1. a-InGaZnO4 (cooling rate 3 K/ps), In atom (bonded to 6 O; 3.90 Å from the defect) at an O vacancy holding one H (charge +1; as H on metal; the missing O was bonded to 1 In, 1 Ga and 1 Zn; nearest metals In at 1.7 Å, Ga at 2.1 Å, Zn at 2.2 Å, Zn at 2.8 Å and Ga at 3.0 Å): r2SCAN (remark: not checked against measurements; a learned potential made the glass; without the cell's charged background, about 0.2 eV higher per unit of positive charge; with the core hole its sign may differ) In 1s binding energy shift in the initial-state approximation, relative to the In mean in the pristine film 0.04 eV, In 1s BE shift (initial state only, same atom, defective minus pristine) -0.04 eV
2. neutral Cs atom interacting with a neutral Lu atom in vacuum, head-on impact, CM-frame energies, lowest electronic state obtained: scalar-relativistic CCSD(T) (remark: not checked against measurements) minimum internuclear distance at a collision energy of 1 eV 2.664 angstrom, minimum internuclear distance at a collision energy of 10 eV 1.970 angstrom, minimum internuclear distance at a collision energy of 30 eV 1.632 angstrom, minimum internuclear distance at a collision energy of 100 eV 1.288 angstrom, minimum internuclear distance at a collision energy of 300 eV 1.005 angstrom, minimum internuclear distance at a collision energy of 1000 eV 0.746 angstrom
3. monoclinic HfO2 (space group P21/c), interstitial N, charge 0, spin 1/2, about C1 symmetry, nucleus: Hf with 7 O at 2.07 to 2.30 Å and 1 N at 2.21 Å, 2.21 Å from the atom with the most spin: PBEsol on HSE06 geometries (remark: the isotropic part lacks core polarization) ¹⁷⁷Hf isotropic hyperfine parameter a_iso -10.4 MHz, axial hyperfine constant b of hafnium-177 with A∥ = a + 2b 0.22 MHz
4. Si(100)-(2×1), with one Br on each dimer atom, etch step (*Si)2SiBr2 → the surface without it + SiBr2(g) (SiBr2 leaving; once the site has reacted with 1 HBr), 1.18 nm² cell: r2SCAN+rVV10 (remark: this method missed its lab check on desorption; includes the strain of a crowded layer) ΔE_rxn including desorption of the products 2.32 eV, ΔE_des of the gaseous product 0.54 eV
5. gas-phase reaction CrO2(OiPr)2 → CrO2(OH)(OiPr) + propene: transition-state theory on ωB97M-V//PBE0-D3(BJ) (remark: not checked against measurements) log10 k∞ (s⁻¹) at 200 °C -10.3, log10 k∞ (s⁻¹) at 300 °C -6.1, log10 k∞ (s⁻¹) at 400 °C -3.1
6. amorphous In2O3, O atom (bonded to 4 In; 3.37 Å from the defect) at interstitial H (charge +1; as a hydroxyl; nearest metals In at 2.5 Å, In at 2.6 Å, In at 2.9 Å, In at 3.1 Å and In at 3.3 Å): HSE06 on r2SCAN geometries (remark: such values missed their lab check; a learned potential made the glass; the structure isn't a minimum in HSE06) ¹⁷O quadrupolar coupling constant C_Q 1.49 MHz
7. wz-AlN with a cation-site B concentration of 16.7%, zero stress, one Al40B8N48 special quasirandom structure (SQS): LDA (remark: not checked against measurements) a-axis length 3.002 angstrom, lattice constant c 4.812 angstrom
8. bare (10-10) surface of wurtzite ZnO, ligand transfer O* + Htfac → O-H* + tfac* (tfac = trifluoroacetylacetonate), which hands tfac to a top Zn atom (originally bonded to 3 O), 1.34 nm² surface cell: RPBE//r2SCAN+rVV10 (remark: not checked against measurements) ΔE_ads before reaction (negative if bound) 0.22 eV, ΔE_rxn (separated reactants → product) -0.56 eV, reaction energy (from the separated reactants to the product, in the surface's lowest form found) -0.97 eV
9. amorphous Ga2O3, O atom (bonded to 3 Ga; 3.54 Å from the defect) at interstitial H (charge -1; as H on metal; nearest metals Ga at 1.6 Å, Ga at 1.7 Å, Ga at 2.5 Å, Ga at 2.6 Å and Ga at 3.2 Å): r2SCAN (remark: not checked against measurements; a learned potential made the glass; usually not the lowest form at this charge; without the cell's charged background, about 0.2 eV higher per unit of positive charge; with the core hole its sign may differ) O 1s binding energy shift in the initial-state approximation, relative to the O mean in the pristine film -0.23 eV, O 1s BE shift (initial state only, same atom, defective minus pristine) -0.07 eV
10. the reaction MoH(CO)2* → Mo(CO)2* + H* on Mo(110): harmonic transition-state theory on optB88-vdW//rev-vdW-DF2 (remark: the same calculation in rev-vdW-DF2 missed its lab check on barriers) log10 of the forward rate constant in s⁻¹ at 200 °C 11.0, log10 of the forward rate constant in s⁻¹ at 300 °C 11.4, log10 of the forward rate constant in s⁻¹ at 400 °C 11.7, log10 of the backward rate constant in site⁻¹ s⁻¹ at 300 °C and unit coverages 11.7
11. intact Al–O bond near the amorphous Al2O3/amorphous InGaZnO4 interface, 0.1 Å into the amorphous InGaZnO4 from interface 1, total charge 0, reaction: Al-O + H2 → Al-H + H-O: RPBE (remark: one path at one site in one model; the bonds that change differ from those named; not checked against measurements) energy of the initial state with respect to the neutral site plus free H2 0.94 eV, energy of the reaction-path end point relative to the neutral site and H2 at infinite separation 2.45 eV
12. a-SiO2 with 4.1 F/nm², (dimethylamino)trimethylsilane adsorbed, 1.45 nm² supercell: transition-state theory on ωB97M-V//r2SCAN+rVV10 (remark: not checked against measurements; one patch of a glass that a learned potential made; the slab has a lower form) Arrhenius activation energy of molecular desorption at 250 °C 0.61 eV, log10(k_des/s⁻¹) for molecular desorption at 150 °C 10.7, log10(k_des/s⁻¹) for molecular desorption at 250 °C 12.1, log10(k_des/s⁻¹) for molecular desorption at 350 °C 13.0
13. gaseous ReI5, name: rhenium pentaiodide: ωB97M-V//ωB97X-D3(BJ) (remark: not checked against measurements; far from the other functionals; probably a little low, as the bonds to iodine come out too short) vertical first electron affinity 3.46 eV
14. gas-phase reaction Mo(NMe2)4 + H2O → Mo(NMe2)3(OH) + HNMe2: ωB97M-V//PBE0-D3(BJ) (remark: not checked against measurements) heat of reaction at 298 K (ΔH, negative if exothermic) -7.4 kJ/mol, reaction free energy at 298 K and 1 bar -20 kJ/mol, reaction free energy at 500 K and 1 bar -29 kJ/mol, reaction free energy at 700 K and 1 bar -39 kJ/mol
15. adsorbate cyclo[CH2CH2CH2CH2CH2CH2CH2CH] on an IrAl(110) slab with Al and Ir both in the terminating layer: RPBE//rev-vdW-DF2 (remark: the same calculation in rev-vdW-DF2 missed its lab check) formation energy (reference species: CH4(g), H2(g)) 7.93 eV
16. coincidence interface of Ir(111) with TiN(001), 16:11 heterointerface supercell, azimuthal angle 4.3°, misfit strain of 3.6% and 0.3% accommodated in TiN: r2SCAN (remark: not checked against measurements; an idealized interface; the partner is strained, as a thick film wouldn't be; a lower structure may exist) W_sep for cleavage within the Ir, interfacial Ir layer left on the interface 4.03 J/m2
17. cubic boron arsenide, phosphorus-for-arsenic substitution (P_As), neutral charge state, defect density 1×10²⁰ cm⁻³: PBEsol (partly with r2SCAN force constants) + T-matrix and Boltzmann transport (remark: the same calculation in r2SCAN missed its lab check) phononic thermal conductivity k_ph at 200 K 349 W m-1 K-1, phononic thermal conductivity k_ph at 400 K 209 W m-1 K-1, phononic thermal conductivity k_ph at 600 K 157 W m-1 K-1
18. ZrO2 (polar orthorhombic Pca2₁) doped with Sr on 3.12% of the cation sublattice and charge-balanced by vacancies on 1.56% of O sites, (001)-oriented film at -2% epitaxial strain, biaxial, one Zr31SrO63 special quasirandom structure, uniform switching in which polar layers become spacers and vice versa: r2SCAN+rVV10 mean anion travel with respect to the cation sublattice 0.568 angstrom, effective charge of an anion over its travel -2.05 e
19. amorphous In-Ga-Zn-O (In:Ga:Zn = 1:2:1), O vacancy (charge +1; the missing O was bonded to 1 In, 1 Ga and 1 Zn; nearest metals Ga at 1.9 Å, Zn at 2.3 Å, In at 2.5 Å, Ga at 3.2 Å and Zn at 3.2 Å): r2SCAN (remark: not checked against measurements; a learned potential made the glass; this form is never the stable one in HSE06) rms width of the whole ESR spectrum from In, Ga and H hyperfine coupling 87.5 mT, rms width of the whole ESR spectrum from In, Ga and H hyperfine coupling with the dominant nucleus omitted 29.2 mT, spin participation ratio (as a fraction of a cell of about 170 atoms) 0.037
20. rutile modification of TiO2, (111) thin film with 25% of the strain needed to lattice-match MoO2, C2/c structure, referred to ideal rutile axes a ≤ b: PBEsol (remark: the same calculation in r2SCAN+rVV10 missed its lab check; r2SCAN+rVV10 missed a lab check of how strain shifts anatase's soft mode; undoped rutile TiO2 comes out much too soft) polar soft-mode frequency ω_SM along a 95 cm^-1, soft-mode wavenumber along b 95 cm^-1, soft-mode frequency along the c axis 72 cm^-1, proportion of the ionic dielectric response along a arising from the soft phonon 0.21, relative weight of the soft mode in the phonon part of the permittivity (E ∥ b) 0.21, soft-mode dielectric strength normalised to the sum over all polar phonons (E ∥ c) 0.46
21. aqueous HF + HCl etch step that breaks the Si-Ge bond of the SiGe model cluster SiH2(GeH3)-GeH3, 3 additional explicit water molecules, 1 M preassociated etchant, direct pathway without adduct formation: LC-ωPBE-D3(BJ)/SMD//B3LYP-D4 (remark: this method missed its lab check) free energy of the pre-reaction complex with respect to the isolated reactants at 25 °C 31.6 kJ/mol, relative Gibbs energy of the TS at 25 °C (Si-F formation, Si-Ge cleavage and 3 H transfers, separated reactants = 0) 130.1 kJ/mol, free energy of the product complex with respect to the isolated reactants at 25 °C -34.7 kJ/mol
22. a free-standing (101) film of 8 cation layers cut from polar orthorhombic (Pca21) Hf0.5Zr0.5O2, polar axis c, Hf and Zr in alternate planes, with 5 H2O taken up on each face per 37 Å² cell: r2SCAN+rVV10 (remark: not checked against measurements; includes the effect of the field from its faces' net charge) excess stress per surface in the direction of the 5.04 Å cell edge (positive values tensile) -1.82 N/m, surface excess stress per side of the slab, at right angles to the 5.04 Å cell axis (negative if compressive) -1.35 N/m, magnitude of the shear component of the excess stress per face along the 5.04 Å axis 0.46 N/m
23. reaction IrCp(CO)* → Ir(CO)* + (Cp)* on Si-terminated IrSi(011) (axes b < a < c): harmonic transition-state theory on rev-vdW-DF2 (remark: this method missed its lab check on barriers) log10 of the forward rate constant in s⁻¹ at 200 °C 9.6, log10 of the forward rate constant in s⁻¹ at 300 °C 10.2, log10 of the forward rate constant in s⁻¹ at 400 °C 10.6, log10 of the backward rate constant in site⁻¹ s⁻¹ at 300 °C and unit coverages 8.4
24. Ru_Sc in ScSi(010) (Sc termination, depth 2.6 Å), axes c < a < b: rev-vdW-DF2 (remark: this method missed its lab check on pure metals) Ru_Sc defect formation energy with chemical potentials from solid Ru and solid Sc 2.00 eV